DFT results

Formula	Space group	Functional	Average nearest-neighbor distance at the 3-coordinate Cl site [angstrom]
BiSeCl	P2_1/m	HSE06+D3	2.946